Simulation summary

harmonic transition-state theory on rev-vdW-DF2 predicts that H2O* + F* -> HF* + OH* on Ir (100) (remark: this method missed its lab check on barriers; a lower minimum than the products' lies just after the saddle) has a log10 of the reverse reaction rate per site in s⁻¹ at unit coverages and 300 °C of 11.6. r2SCAN predicts that tetragonal P42/nmc HfO2 co-doped with V on 12.5% of cation sites and N on 6.25% of anion sites (stress-free, Hf28V4O60N4 SQS supercell, one configuration) (remark: not checked against measurements; the tetragonal cell is distorted, and is tetragonal only on average) has an ε_∞ (mean) of 5.13. DD-RSH-CAM predicts that Si on Ga's site in Ga7AlAs8 (F-43m) (an ordered alloy, on the 4a site with 4 As neighbours at a mean 2.46 Å) (remark: this method missed its lab check) has a maximum stable charge state, q_max of 1 e and a q_min (lowest stable charge state) of 0.00 e. r²SCAN+rVV10 predicts that the etch step (*Si)SiI3 → *SiI + SiI2(g) (SiI2 leaving; once the site has reacted with 2 HI) on (2×1)-reconstructed Si(100) surface with each dimer atom capped by a single H (1.18 nm² surface cell) (remark: not checked against measurements; may include the relief of strain in an etched pit) has a ΔE_rxn to the adsorbed (pre-desorption) products of 0.87 eV. r2SCAN gives a Zn atom (bonded to 4 O; to 3 O without the defect; 3.34 Å from the defect) at interstitial H (charge +1; as a hydroxyl; nearest metals Zn at 2.4 Å, Zn at 2.4 Å, Zn at 2.5 Å, Zn at 2.5 Å and Zn at 2.7 Å) in amorphous Ga-Zn oxide (Ga:Zn = 1:5) (remark: not checked against measurements; a learned potential made the glass; without the cell's charged background, about 0.2 eV higher per unit of positive charge; with the core hole its sign may differ) an initial-state ΔBE(Zn 1s) vs. the Zn mean in the defect-free film of 0.55 eV and a Zn 1s BE shift (initial state only, same atom, defective minus pristine) of -0.13 eV. LAK on r²SCAN geometries predicts that an In atom (neighbours O at 2.09, 2.11, 2.14, 2.14 and 2.29 Å; nearest metal Ga at 3.08 Å; 3.05 Å from the defect) at an O vacancy with two H 3.0 Å away (charge +1; as H2; the missing O was bonded to 1 Ga and 2 Zn; the metals nearest to the vacant site are Ga at 1.8 Å, Zn at 2.6 Å, Zn at 2.8 Å, In at 3.1 Å and Ga at 3.7 Å) in low-density amorphous InGaZnO4 (4.75 g/cm³) (remark: a learned potential made the glass; the structure isn't a minimum in HSE06; this form is never the stable one in HSE06) has a spin-up minus spin-down s-electron count in the atomic PAW sphere of -0.001 electrons, a p-electron spin moment of the atom within its PAW sphere of -0.003 electrons and a local d spin magnetization in the PAW sphere of 0.001 electrons. r²SCAN on r²SCAN+rVV10 geometries gives a Cl atom (bonded to Si, and to Ta of the surface; one of 3 alike) of intact adsorbed SiCl4 on bare cubic TaN(100), distorted (coverage 0.65 per nm²) (remark: the thin slab distorts; the surface is metastable, as it has a lower form; partly dissociated, with a bond stretched by over 18%; at best metastable, as a reacted form is lower) a ground-state partial charge on Cl from Bader analysis of -0.68 e, a q_Bader(Cl) with the core hole (hole charge included) of -0.05 e, a Bader electrons gained by the adsorbate upon core-hole creation (overestimates the charge transfer) of 0.49 and a highest minus lowest initial-state Cl 2p3/2 core-level shift (CLS) among like atoms of 0.42 eV. r2SCAN gives an O vacancy holding one H in amorphous Ga-Sn oxide (Ga:Sn = 1:1) (charge -1, with H bonded to Ga at 1.64 Å, Ga at 1.80 Å, and 2.58 Å from the nearest O) (remark: a learned potential made the glass; this method's wavenumbers just missed their lab check) a highest harmonic wavenumber of H of 1731 1/cm and a Bader charge of H of -0.47 e. optB88-vdW//rev-vdW-DF2 predicts that Si3H8 adsorbed on the Si-terminated Mo3Si(110) surface pre-covered by 5.9 I nm⁻² (surface cell area 1.35 nm²) (remark: a rough estimate, and no saddle) has an energy required to push the molecule through the adsorbed layer, relative to the gas of 0.83 eV. PBEsol predicts that Cu substituting for Ni at the coincidence interface of NiAl(110) with Ta-terminated WC-type TaN(0001) (one solute atom per 1.51 nm², with TaN strained 1.5% and -0.6% to fit a 13:20 surface-cell match at 16.1° rotation) (remark: the same calculation in r2SCAN missed its lab check; an idealized interface, with no sites tried inside the TaN; the conductor would break within itself first) has a Rice-Wang embrittlement energy per solute atom, signed negative for embrittlers and positive for cohesion enhancers, solute ending up on the TaN fracture surface of 0.46 eV. r2SCAN predicts that a Ga atom (bonded to 4 O; to 5 O without the defect; 2.43 Å from the defect) at an O vacancy (charge +2; the missing O was bonded to 3 Ga; nearest metals Ga at 1.7 Å, Ga at 2.4 Å, Ga at 2.7 Å, Ga at 2.9 Å and Ga at 3.2 Å) in amorphous gallium-zinc oxide (5:1 Ga:Zn) (remark: such values missed their lab check; a learned potential made the glass) has a ⁷¹Ga C_Q of 21.5 MHz and an EFG asymmetry parameter η of 0.40. r²SCAN+rVV10 on rescaled r²SCAN geometries predicts that an interstitial O atom in cobalt disilicide (#225) (another low-energy site, O with 2 Si and 2 Co neighbors, 1.33 Å from the nearest ideal Si lattice position) (remark: not checked against measurements) has an energy relative to r2SCAN's most stable site (O next to 2 Si, host Co displaced off the lattice sites), without zero-point energy of 0.05 eV. ωB97M-V//ωB97X-D3(BJ) gives the gas-phase dissociation Se(NHMe)(NEtMe)⁺ → Se(NHMe)⁺ + NEtMe (remark: not checked against measurements; the ion is at best metastable) a reaction energy for dissociation at 0 K of 2.68 eV. r2SCAN gives interstitial H (charge -1; with two electrons trapped on metals) in amorphous In-Ga-Zn oxide (In:Ga:Zn = 2:2:1) (remark: not checked against measurements; a learned potential made the glass; with the core hole its sign may differ; some sites may ionize in a larger cell; some sites aren't minima in HSE06; some sites include a lasting rearrangement of the glass; most sites are probably less stable than at charge +1) an O 1s initial-state core-level shift, 1σ across 33 sites, per-site mean over non-hydroxyl O within 4 Å of the defect, relative to the same atoms without the defect of 0.10 eV. r2SCAN gives N on O's site next to S on O's site in alpha-quartz SiO2 (P3221) (in its lowest form at each charge) (remark: its two charges lie on unlike sites or axes; not checked against measurements) an E(0/1-) - E_VBM of 2.92 eV, a pressure coefficient of the (0/-1) transition level relative to the valence band maximum of 26 meV/GPa and a pressure coefficient of E_C − ε(0/-1) of 67 meV/GPa. r2SCAN predicts that a Ga atom (bonded to 4 O; 3.80 Å from the defect) at an O vacancy (charge +2; the missing O was bonded to 1 In and 2 Ga; nearest metals Ga at 2.1 Å, Ga at 2.3 Å, In at 2.4 Å, Ga at 3.1 Å and Ga at 3.2 Å) in amorphous indium-gallium oxide (1:5 In:Ga) (remark: not checked against measurements; a learned potential made the glass; includes a lasting rearrangement of the glass; without the cell's charged background, about 0.2 eV higher per unit of positive charge; with the core hole its sign may differ) has an initial-state ΔBE(Ga 1s) vs. the Ga mean in the defect-free film of 0.38 eV and a Ga 1s BE shift (initial state only, same atom, defective minus pristine) of 0.60 eV. rev-vdW-DF2 gives the band of the torsion of OH bonded to Si (mixed with the motion of the slab's own bonds; 3 modes per cell) at the reacting site before the step O-H* + HfCl4 → O-HfCl3* + HCl on (0001) face of 4H-SiC with each surface silicon capped by a single OH group (cell area 1.0 nm²) (remark: an idealized termination; less sure, as it couples to atoms that were held) a harmonic freq. (intensity-weighted avg.) of 613 1/cm. r²SCAN+rVV10 gives C-doped 2H-MoS2 (P63/mmc) with 2.08% of S sites substituted (7.7×10²⁰ cm⁻³) (layered crystal in bulk form, ordered neutral dopants, lattice vectors from the r2SCAN+rVV10-relaxed undoped crystal) (remark: not checked against measurements) an average relative change in lattice parameter for an unconstrained cell of -0.077 %, a Δc/c upon cell relaxation of -0.240 %, an in-plane lattice strain (⊥ c) on relaxing the cell of 0.004 %, a (Δa/a)/N_dopant of -1.01 Å3 and a calculated shift in band-gap energy when only the dopants' lattice strain is included of -0.013 eV. r²SCAN+rVV10 gives monoclinic P21/c Hf0.5Zr0.5O2 co-doped with Ga (9.38%) and P (9.38%) on the cation sublattice (stress-free, Hf13Zr13Ga3P3O64 SQS supercell, one configuration) (remark: not checked against measurements) a Hill-averaged bulk modulus of 180 GPa and a shear modulus (Voigt–Reuss–Hill average) of 77 GPa. r²SCAN+rVV10 gives the reaction PH3(g) + CH3* → PH2* + CH4(g) (exchange with a surface group; the molecule's H atom bonds to the surface group's C atom, and the rest of the molecule stays on the surface) at a surface Ga atom on otherwise clean GaP(110) (an adjacent P capped with H, A_cell = 1.25 nm²) (remark: not checked against measurements) an E_ads before reaction (negative = bound) of -0.95 eV, a ΔE from infinitely separated reactants to infinitely separated products of -0.70 eV, a reaction energy ΔE from non-interacting reactants to adsorbed products, desorption not included of -0.94 eV and a desorption energy of the gas-phase product of 0.25 eV. r²SCAN+rVV10 gives the band of the symmetric Mo-O stretch of OH bonded to three Mo (one mode per cell) at the reacting site before the step OH* → O* + H* (earlier: OH is adsorbed alone) on pristine Mo(110) slab (cell area 1.1 nm²) (remark: such values missed their lab check in r2SCAN+rVV10) a harmonic wavenumber of 452 1/cm and a harmonic wavenumber after deuteration (H → D) of 443 1/cm. LDA predicts that perovskite PbTiO3 ((110) film at -2% biaxial strain, space group Pm) (remark: not checked against measurements; one mode may be slightly unstable) has a calculated band-gap energy of 1.66 eV. RPBE//r²SCAN+rVV10 gives the reaction Zr* + 4 F* + 2 HCOOH(g) → Zr vacancy + ZrF2(HCOO)2(g) + 2 HF(g) at a top Zr atom (originally bonded to 6 F; already out on the surface, 6.4 Å from its lattice site) on fluorinated (-111) facet of m-ZrO2 carrying 18.0 F per square nanometre (for a reconstructed variant of the surface, lateral cell area 1.33 nm²) (remark: r2SCAN+rVV10 missed its lab check on which materials etch; the surface has many rebuilt forms, and lower ones may exist; the surface is metastable, as it has a lower form) an overall reaction energy per atom removed of 1.78 eV. ωB97M-V//ωB97X-D3(BJ) predicts that gaseous Ir(NH2)F5 has a ground-state spin degeneracy 2S+1 of 4. transition-state theory on RPBE//r²SCAN+rVV10 gives the reaction H2S(g) → SH* + H* (dissociative adsorption; SH goes to the Ga atom and H to the Sb atom) at two bonded surface atoms (bare Ga and bare Sb) on clean GaSb (110) facet (1.58 nm² surface cell) (remark: r2SCAN+rVV10 missed its lab check on barriers) a log10 of the gas-surface reaction rate in s⁻¹ per free site at a reactant gas pressure of 1 Torr and 400 °C of -3.9, a log10 of the gas-surface reaction rate in s⁻¹ per free site at a reactant gas pressure of 1 Torr and 550 °C of -2.7 and a log10 of the gas-surface reaction rate in s⁻¹ per free site at a reactant gas pressure of 1 Torr and 700 °C of -1.9. HSE06 ΔSCF on r²SCAN geometries gives an O atom (neighbours Ga at 1.82 Å (which has 4 O), Ga at 1.84 Å (4 O), Zn at 2.01 Å (4 O); 2.84 Å from the defect) at an O vacancy holding one H (charge +1; as H on metal; the missing O was bonded to 2 Ga and 1 Zn; nearest metals Ga at 1.8 Å, Zn at 2.0 Å, Ga at 2.8 Å, Ga at 3.5 Å and Ga at 3.6 Å) in amorphous gallium-zinc oxide (1:1 Ga:Zn) (remark: not checked against measurements; a learned potential made the glass; without the cell's charged background, about 0.2 eV higher per unit of positive charge) an O 1s core-level shift (CLS) from the mean O binding energy in the pristine film of 0.32 eV. ωB97M-V//ωB97X-D3(BJ) gives gaseous MnCp(N2) (name: (cyclopentadienyl)(dinitrogen)manganese) (remark: not checked against measurements; a ground state's spin is unsure) an adiabatic EA with the anion optimized to a complex of weakly interacting fragments of 0.99 eV. rev-vdW-DF2 predicts that the transition state for O diffusion into Sc-terminated ScSi(010) (axes c < a < b, 1.7 O atoms/nm², between its most stable site on the surface and that up to 2.15 Å deep) (remark: run without spin, though it may be magnetic) has an O height above the topmost atoms of the clean surface of -1.27 Å, a minimum O–Si interatomic distance of 1.73 Å, a minimum O–Sc interatomic distance of 1.94 Å and a Bader charge on O of -1.47 e. HSE06 predicts that a Zn–N defect pair (Zn_Al–N_O) in alpha-alumina (charge -1, spin 1/2, about C1 symmetry, nucleus: Al with 1 N at 1.86 Å and 5 O at 1.86 to 2.01 Å, 1.86 Å from the atom with the most spin) has an aluminum-27 nuclear quadrupole coupling eQV_zz/h of -9.17 MHz, an EFG asymmetry parameter η of 0.28, an atomic spin population (Voronoi partitioning) of 0.000 electrons, a site-projected net spin of s character (PAW sphere) of -0.004 electrons, an atomic p spin population ρ_p (PAW sphere) of -0.004 electrons and a d-projected spin magnetization within the atom's PAW sphere of 0.002 electrons. r2SCAN gives an Ru atom inserted into amorphous SiBCN containing 8% H (charge state q = +2, lowest-energy site per supercell, averaged over supercells) (remark: the glass is a bond-switching model; the guest binds to a flaw of the glass in some cells) a Bader charge of Ru of 0.41 e. HSE06 gives a Ta–Sr defect pair (Ta_Hf–Sr_Hf) in monoclinic hafnium oxide (#14) (charge -2, spin 1/2, about C1 symmetry, nucleus: Ta with 7 O at 1.94 to 2.29 Å, part of the defect and with the most spin) (remark: transition-metal guests' couplings missed their lab check; much of the isotropic part may be the PAW potential's error; the PAW potential made test molecules' isotropic parts too large; the orbital term is left out, and may be large; the isotropic part lacks core polarization; in a test radical the isotropic part was over 25% off the all-electron value) an isotropic part a_iso of the ¹⁸¹Ta hyperfine tensor of -458 MHz. PBEsol gives Al diffusion along the Σ7 (321)[-111] symmetric tilt grain boundary in fcc Cu (remark: the same calculation in r2SCAN missed its lab check) a migration energy of the Al–vacancy pair on Cu sites along [-111] of 0.85 eV, a migration energy of the Al–vacancy pair on Cu sites along [1-45] of 0.85 eV, an E_m of the Al interstitial/interstitialcy along [-111] of 1.01 eV and an E_m of the Al interstitial/interstitialcy along [1-45] of 1.01 eV.